Calculated properties

With DFT (PBEsol), we obtain for Mg₂Au₁₀AlGa (P4̄m2) a density of states within about 0.4 eV of the Fermi level of 0.309 states/eV per atom. Calculations on Hf₃TiC₂O₂ (P3̄m1) with DFT (r2SCAN) yield a density of states within about 0.4 eV of the Fermi level of 0.257 states/eV per atom. Calculations on ZrNiGe (Pnma) ([100] axis strained uniaxially by +1%) with DFT (PBEsol) yield a density of states within about 0.4 eV of the Fermi level of 0.477 states/eV per atom, an energy relative to the unstrained cell of 0.972 meV/atom and a uniaxial stress, positive in tension of 2.088 GPa. Calculations on MnV₅B₈ (C2) ((100)-plane biaxial strain: -1.5%, cell clamped out of plane) with DFT (r2SCAN) yield a density of states within about 0.4 eV of the Fermi level of 0.352 states/eV per atom and a spin polarisation near the Fermi level of 3.71 %. With DFT (r2SCAN), we obtain for CoNi₅O₈ (F4̄3m) a density of states within about 0.4 eV of the Fermi level of 0.788 states/eV per atom, a spin polarisation near the Fermi level of 26.23 % and a largest spin moment on one atom of 2.406 μB. Calculations on MoRuCoAl₉ (R3) with DFT (PBEsol) yield a density of states within about 0.4 eV of the Fermi level of 0.386 states/eV per atom, a spin polarisation near the Fermi level of -34.08 % and a largest spin moment on one atom of 0.933 μB. With v2-sregTM, we obtain for Zr3Ni4Si3Ge (Imm2) (-3% biaxial strain in the (001) plane, other dimensions held) a density of states within about 0.4 eV of the Fermi level of 0.381 states/eV per atom. Calculations on Co10Au2In3Bi (Pmmm) with DFT (PBEsol) yield a density of states within about 0.4 eV of the Fermi level of 1.405 states/eV per atom, a spin polarisation near the Fermi level of -69.75 % and a largest spin moment on one atom of 1.693 μB. With DFT (PBEsol), we obtain for TiTa₃Co₈ (P3m1) a density of states within about 0.4 eV of the Fermi level of 1.394 states/eV per atom, a spin polarisation near the Fermi level of -6.36 % and a largest spin moment on one atom of 0.391 μB. With DFT (r2SCAN), we obtain for C₄N₅S₃ (P1̄) a density of states within about 0.4 eV of the Fermi level of 0.182 states/eV per atom. Calculations on Hf₂Sn₃Se₁₀ (C2/m) with rev-vdW-DF2 yield a density of states within about 0.4 eV of the Fermi level of 0.328 states/eV per atom. With DFT (r2SCAN), we obtain for YSc3Pd8Cu4 (Immm) (+1.5% uniaxial strain along [001], other dimensions held) a density of states within about 0.4 eV of the Fermi level of 0.306 states/eV per atom, an energy relative to the unstrained cell of 2.068 meV/atom and a uniaxial stress, positive in tension of 3.010 GPa.